[r²SCAN+D3(BJ)-ATM] Al3CuAs2Te2 (P-4m2, no. 115) (remark: without LO-TO splitting): highest Γ-point phonon frequency = 382 cm⁻¹
[DFT-HSE06] Mn2V (I4/mmm, no. 139): theoretical electronic band gap = 0.0 eV
[DFT-r2SCAN] Al6Ga2Fe (P-62m, no. 189): softest optical mode frequency at q = 0 (negative if unstable) = 93.01 cm⁻¹
[BEEF-vdW] Ru2NiAl2 (I4mm): theoretical electronic band gap = 0.0 eV
[r²SCAN+D3(BJ)] AlGa2Y2Sb5 (R3m, no. 160): ΔEf = -0.4 eV atom⁻¹
[PET-OMat-S (machine-learned potential)] HfCdN2 (I41/amd, no. 141) (remark: without LO-TO splitting): highest Γ-point phonon frequency = 519 cm⁻¹
[vdW-DF2] Ga2AgLa (R-3m, no. 166): softest optical mode frequency at q = 0 (negative if unstable) = 37.90 cm⁻¹
[DFT-PBEsol] PtMn5 (Cmmm, no. 65) (remark: doubtful): magnetic moment per atom = 0.2 μB/atom
[HSE12s] AuTa (Cmcm, no. 63), lattice parameters set to TaPt values: theoretical electronic band gap = 0.0 eV
[TASK] YCsTe2 (R3m, no. 160): conduction-band effective mass = 0.60 m₀
[SevenNet-l3i5 (machine-learned potential)] Ru2CaO6 (P-31m, no. 162): elastic constant C44 = 25.37 GPa, ν_VRH = 0.350, isotropic aggregate VP = 5.183 km s⁻¹, polycrystalline transverse sound velocity = 2.491 km s⁻¹, Debye characteristic temperature from elastic data = 354.3 K
[PET-OMAD-S (machine-learned potential)] Ca4H5F3 (P-43m, no. 215): V/N = 13 Å3/atom